First-principles data

With r2SCAN-L, we obtain for tetragonal ordered Cd2Se0.5S0.5Po (I-4) an energy of formation of -0.5 eV per atom.
With r2SCAN+D3(BJ)-ATM, we obtain for the (110) face of orthorhombic ordered Cd0.75Hg0.25O (Pmn21) (9.6 Å film) an ionization potential of 6.1 eV.
Calculations on rhombohedral TlAsTe2 (R-3m) with PBEsol (remark: doubtful: it relaxed to a cell whose proportions differ from the given one's by over 8%) yield a shear modulus (Hill average) of 23.10 GPa, a Young's modulus (Hill average) of 58.17 GPa, a Poisson's ratio (Hill average) of 0.259, a longitudinal speed of sound in a polycrystal of 3.069 km/s, a transverse speed of sound in a polycrystal of 1.750 km/s and an elastic Debye temperature of 187.6 K.
With MEAM (force field), we obtain for the (111) face of A15 chromium metal (5.5 Å film) a surface energy of 2.2 J/m². As measured, Cr (Im-3m) has a mean surface energy of 2.3 J/m² (solid-vapor, at the melting point).
Calculations on a Vac_C^0 center in tetragonal Zr4HfC4 (I4/m) (36-atom cell, from the pure elements) with r2SCAN yield a defect formation energy of 2.3 eV.
Calculations on the (101) face of tetragonal Al4ZnIr5 (P4/mmm) (11.7 Å film) with PBEsol yield a work function of 4.2 eV.
Calculations on a Mg_Zn center in orthorhombic ZnBa2Si3 (Fmmm) (1 in 4) with vdW-DF-cx (remark: doubtful: it includes the strain energy of another functional's geometry) yield a substitution energy of 0.4 eV.
Calculations on a neutral W-on-Al antisite (next to 6 Al and 6 V) in V3WAl2C2 (P3m1) (32-atom cell, from the pure elements) with N12 (remark: doubtful: it includes the strain energy of another functional's geometry) yield a defect formation energy of 1.5 eV.